DFT results

## Pt3Pd2Mg2 (C2/m, monoclinic)
r2SCAN results
elastic tensor component C46: -2.3 GPa

## PtNiSi2 (P2_1/m, monoclinic)
r2SCAN results
elastic tensor component C11: 307 GPa
elastic tensor component C12: 153 GPa
elastic tensor component C13: 125 GPa
elastic tensor component C22: 263 GPa
elastic tensor component C23: 148 GPa
elastic tensor component C33: 272 GPa

## Ag2SrSiSeS3 (P1, triclinic)
r2SCAN results
elastic tensor component C44: 17.0 GPa
elastic tensor component C55: 14.3 GPa
elastic tensor component C66: 22.6 GPa
elastic tensor component C14: -0.1 GPa
elastic tensor component C15: -1.6 GPa
elastic tensor component C16: 8.1 GPa

## MoNbC (Fdd2, orthorhombic)
r2SCAN results
elastic tensor component C11: 446 GPa
elastic tensor component C12: 188 GPa
elastic tensor component C13: 184 GPa
elastic tensor component C22: 471 GPa
elastic tensor component C23: 166 GPa
elastic tensor component C33: 460 GPa

## V4CrNiO12 (P1, triclinic)
r2SCAN+U results
elastic tensor component C44: 34.1 GPa
elastic tensor component C55: 38.6 GPa
elastic tensor component C66: 37.4 GPa
elastic tensor component C14: -1.1 GPa
elastic tensor component C15: -1.9 GPa
elastic tensor component C16: 6.8 GPa

## AlRh5Ca2B2 (P4/mbm, tetragonal)
r2SCAN results
elastic tensor component C11: 259 GPa
elastic tensor component C12: 136 GPa
elastic tensor component C13: 91.1 GPa
elastic tensor component C33: 333 GPa
elastic tensor component C44: 78.9 GPa
elastic tensor component C66: 86.8 GPa

## C9H6FeO8 (P-1, triclinic)
r2SCAN+rVV10 results
elastic tensor component C11: 18.9 GPa
elastic tensor component C12: 9.4 GPa
elastic tensor component C13: 7.8 GPa
elastic tensor component C22: 21.3 GPa
elastic tensor component C23: 10.6 GPa
elastic tensor component C33: 18.5 GPa

## MnCr3Zr2 (C2/m, monoclinic)
r2SCAN results
elastic tensor component C11: 171 GPa
elastic tensor component C12: 37.4 GPa
elastic tensor component C13: 64.0 GPa
elastic tensor component C22: 203 GPa
elastic tensor component C23: 38.1 GPa
elastic tensor component C33: 189 GPa

## GaZn2AuSr (I4mm, tetragonal)
r2SCAN results
elastic tensor component C11: 112 GPa
elastic tensor component C12: 26.9 GPa
elastic tensor component C13: 61.5 GPa
elastic tensor component C33: 91.4 GPa
elastic tensor component C44: 28.9 GPa
elastic tensor component C66: 16.0 GPa

## molybdenum digermanide (MoGe2) (P6_222, hexagonal)
r2SCAN results
elastic tensor component C11: 320 GPa
elastic tensor component C12: 69.1 GPa
elastic tensor component C13: 115 GPa
elastic tensor component C33: 371 GPa
elastic tensor component C44: 113 GPa

## MnMoB2 (Amm2, orthorhombic)
r2SCAN results
elastic tensor component C44: 190 GPa
elastic tensor component C55: 196 GPa
elastic tensor component C66: 220 GPa

## Ta11Nb5 (Pm)
r2SCAN results
elastic tensor component C46: -0.3 GPa

## La4YN5 (I4)
r2SCAN results
elastic tensor component C16: 22.2 GPa

## Sc6C2NS2 (C2/m)
r2SCAN results
elastic tensor component C11: 255 GPa
elastic tensor component C12: 65.2 GPa
elastic tensor component C13: 62.3 GPa
elastic tensor component C22: 251 GPa
elastic tensor component C23: 56.9 GPa
elastic tensor component C33: 212 GPa

## monoclinic potassium hexabromotellurate(IV)
r2SCAN+rVV10 results
elastic tensor component C44: 9.7 GPa
elastic tensor component C55: 8.4 GPa
elastic tensor component C66: 5.2 GPa
elastic tensor component C15: 1.2 GPa
elastic tensor component C25: -0.1 GPa
elastic tensor component C35: -1.5 GPa

## Rh5NbSc4 (P4/mmm, tetragonal)
r2SCAN results
elastic tensor component C11: 216 GPa
elastic tensor component C12: 100 GPa
elastic tensor component C13: 144 GPa
elastic tensor component C33: 200 GPa
elastic tensor component C44: 60.2 GPa
elastic tensor component C66: 54.8 GPa

## AuIr2Sc3 (P4/mmm, tetragonal)
r2SCAN results
elastic tensor component C11: 250 GPa
elastic tensor component C12: 95.2 GPa
elastic tensor component C13: 117 GPa
elastic tensor component C33: 205 GPa
elastic tensor component C44: 69.4 GPa
elastic tensor component C66: 59.2 GPa

## CdRb2P2O7 (P2_1/c, monoclinic)
r2SCAN results
elastic tensor component C44: 9.3 GPa
elastic tensor component C55: 17.8 GPa
elastic tensor component C66: 13.3 GPa
elastic tensor component C15: -1.9 GPa
elastic tensor component C25: -0.9 GPa
elastic tensor component C35: -2.2 GPa

## Au3Rb3Cl8 (C2/c, monoclinic)
r2SCAN+rVV10 results
elastic tensor component C46: -3.9 GPa

## MnPdPtO6 (P-31c)
r2SCAN results
elastic tensor component C11: 422 GPa
elastic tensor component C12: 165 GPa
elastic tensor component C13: 170 GPa
elastic tensor component C33: 247 GPa
elastic tensor component C44: 162 GPa
elastic tensor component C15: -41.7 GPa

## MoY2Te3O12 (Pnma, orthorhombic)
r2SCAN+rVV10 results
elastic tensor component C11: 68.9 GPa
elastic tensor component C12: 32.9 GPa
elastic tensor component C13: 38.8 GPa
elastic tensor component C22: 184 GPa
elastic tensor component C23: 59.8 GPa
elastic tensor component C33: 146 GPa

## C7H14AgF3O3S4Si (P2_1, monoclinic)
r2SCAN+rVV10 results
elastic tensor component C46: 0.5 GPa

## Sc2La3Se7 (C2/m, monoclinic)
r2SCAN+rVV10 results
elastic tensor component C46: 5.6 GPa

## MnRhVSe4 (P1)
r2SCAN results
elastic tensor component C11: 128 GPa
elastic tensor component C12: 44.3 GPa
elastic tensor component C13: 40.2 GPa
elastic tensor component C22: 126 GPa
elastic tensor component C23: 41.7 GPa
elastic tensor component C33: 82.1 GPa